formula	space group	system	functional	remark	result
Re	P6$_{3}$/mmc	Rh diffusing by the vacancy mechanism, substitutional on the Re site, paired with V_Re	r²SCAN	this method missed its lab check on differences between solutes	activation energy of diffusion with equilibrium vacancies 5.30 eV; activation energy of diffusion at a fixed vacancy concentration 2.05 eV
RhAl	Pm-3m	Ti migration by the vacancy mechanism, on Rh's site, paired with a vacancy of Rh, rich limits set by the pure elements or spontaneous vacancies, ignoring other compounds	PBEsol on r2SCAN geometries	the same calculation in r2SCAN missed its lab check; an upper bound; diffusion in real samples may be far faster	activation energy of diffusion with equilibrium vacancies, Rh-rich 5.41 eV; activation energy of diffusion with equilibrium vacancies, Al-rich 3.48 eV